Computed values

Task: estimate the EAM (force field) result for Ag₂Cu₃ (space group I4/mmm, tetragonal).
Answer: average volume per atom 14.4 Å³/atom

Q: What does PET-MAD-S 1.6 (machine-learned potential) give for chalcopyrite-type ZnSnSb₂ (uniaxially strained by +1.6% along [110])?
A: The strain-induced change in total energy is 1.373 meV atom⁻¹ and the applied uniaxial stress (σ > 0 for tension) is 0.940 GPa.

Task: estimate the DFT-r2SCAN result for CsCl-type PdAl (+1.6% (001) biaxial strain) (remark: doubtful: the k-mesh, or the interpolation on it, may be too coarse).
Answer: average volume per atom 14.3 Å³/atom

Q: What does r²SCAN+rVV10 give for C₄H₅BrClN₃ (space group P1̄, triclinic) (remark: doubtful)?
A: The direction-averaged hole mass mh (harmonic mean) is 1.560 mₑ.

Task: estimate the SevenNet-0 (machine-learned potential) result for Sr₂Pd₄ZnPb₃ (space group P4̄m2, tetragonal).
Answer: average volume per atom 24.5 Å³/atom

Q: What does r²SCAN+D3(BJ) give for Sb₆S₂Te₇ (space group C2/m, monoclinic)?
A: The ΔEf is -0.15 eV atom⁻¹.

Task: estimate the r²SCAN+SOC result for TaCo (space group P4/nmm, tetragonal).
Answer: D(E) averaged from about 0.2 eV below to about 0.2 eV above EF 0.763 states/eV per atom, largest single-site spin moment (m_max) 1.525 Bohr magnetons and magnitude of the largest atomic orbital magnetic moment 0.072 Bohr magnetons

Q: What does r²SCANh give for ordered Cs₀.₅K₀.₅TlSe₂ (space group I422, tetragonal) (I422 atomic arrangement with 33% mixed pairs) (remark: doubtful: it includes the strain energy of another functional's geometry)?
A: The E_rel (reference: I422 ordering, 100% unlike pairs) is -5.004 meV atom⁻¹.

Task: estimate the DFT-r2SCAN result for Ga₂SiO₅ (space group Pnma, orthorhombic) (under 9 GPa).
Answer: direction-averaged hole mass mh (harmonic mean) 3.202 mₑ

Task: estimate the DFT-HSE06 result for BaSrCa₂Sb₂O (space group I4mm, tetragonal).
Answer: lattice constant a 4.842 Å, c-axis lattice parameter 17.47 Å, mass per unit volume 4.577 g/cc and average distance from each atom to its closest neighbor 2.810 Å

Q: What does DFT-HSE06 give for BaGa₂GeO₆ (space group R3̄, rhombohedral)?
A: The ΔEf is -2.17 eV atom⁻¹.

Task: estimate the SevenNet-l3i5 (machine-learned potential) result for NbV₅C₄ (space group P4/m, tetragonal).
Answer: average volume per atom 9.9 Å³/atom

Q: What does r²SCAN+rVV10 give for ordered Zr₀.₂₅Ti₀.₇₅Te₂ (space group R3̄m, rhombohedral)?
A: The average volume per atom is 29.2 Å³/atom.

Task: estimate the DFT (LDA) result for V5S4Se6 (space group P3m1) (-3.6% uniaxial strain along [1-100]).
Answer: calculated bandgap 0.00 eV

Task: estimate the DFT-PBEsol result for CoNi₄ (space group I4/m, tetragonal).
Answer: mass per unit volume 9.403 g/cc, average distance from each atom to its closest neighbor 2.439 Å, lattice constant a 5.477 Å, c-axis lattice parameter 3.459 Å and mean distance between the cobalt site and the 12 closest atoms 2.446 Å

Q: What does v2-sregTM give for NaNbO3 (space group Pm-3m) (at 8 GPa) (remark: doubtful)?
A: The CBM effective mass is 0.40 mₑ.

Task: estimate the PET-OMat-S (machine-learned potential) result for GaMnRh₂ (space group P4/mmm, tetragonal).
Answer: average volume per atom 13.9 Å³/atom

Q: What does DFT-HSE06 give for PdGe₂ (space group Cmce, orthorhombic) (uniaxially strained by +1.5% along [001])?
A: The D(E) averaged from about 0.4 eV below to about 0.4 eV above EF is 0.301 states/eV per atom, the strain-induced change in total energy is 1.691 meV atom⁻¹ and the applied uniaxial stress (σ > 0 for tension) is 1.990 GPa.

Q: What does rVV10 give for SrRuAs (space group P4/nmm) (remark: without LO-TO splitting)?
A: The highest optical phonon frequency at Γ is 241 cm⁻¹.

Q: What does DFT-HSE06 give for Co₂Ag₂Ru₃ (space group Cm, monoclinic) (remark: doubtful: it relaxed to a cell whose proportions differ from the given one's by over 8%)?
A: The total magnetic moment per atom is 1.34 μB/atom.

Task: estimate the N12 result for CdSn₃Se₄ (space group R3̄m, rhombohedral) (remark: doubtful: it includes the strain energy of another functional's geometry).
Answer: ΔEf -0.38 eV atom⁻¹

Q: What does DFT-HSE06 give for ZrTi₂MoZn₂ (space group Cmmm, orthorhombic)?
A: The calculated bandgap is 0.00 eV.

Task: estimate the SevenNet-0 (machine-learned potential) result for Ba₂Cu₂Cd₂O₅ (space group C2/m, monoclinic).
Answer: wavenumber of the lowest-lying optical phonon at the Brillouin zone centre (negative if imaginary) 53.62 cm⁻¹

Q: What does DFT-PBEsol give for MgZn3S4 (space group P3m1)?
A: The CBM effective mass is 0.18 mₑ.

Q: What does DFT-HSE06 give for Fe2Pt (space group P-3m1)?
A: The D(E) averaged from about 0.2 eV below to about 0.2 eV above EF is 0.383 states/eV per atom, the DOS spin polarization near EF is -36.16 % and the largest single-site spin moment (m_max) is 3.491 Bohr magnetons.

Task: estimate the WC result for LiNa₂F₄ (space group Fd3̄m, cubic).
Answer: calculated bandgap 0.00 eV

Task: estimate the DFT-PBEsol result for Pd₁₀Au₂In₃Bi (space group Pmmm, orthorhombic).
Answer: calculated bandgap 0.00 eV

Task: estimate the PET-OMat-S (machine-learned potential) result for CoGe (space group P63/mmc) (started as P63/mmc).
Answer: average volume per atom 13.8 Å³/atom

Task: estimate the r²SCAN+SOC result for La4PTe3 (space group Cmmm).
Answer: D(E) averaged from about 0.2 eV below to about 0.2 eV above EF 0.478 states/eV per atom

Q: What does DFT (LDA) give for Fe6CoNi (space group P-6m2) (remark: doubtful: it includes the strain energy of another functional's geometry)?
A: The ΔEf is 0.22 eV atom⁻¹.

Task: estimate the rVV10 result for C17H10N5O8Se4 (space group P-1).
Answer: ΔEf -0.13 eV atom⁻¹

Q: What does r²SCAN+SOC give for tetragonal PbTiO₃ (remark: doubtful)?
A: The CBM effective mass is 1.04 mₑ.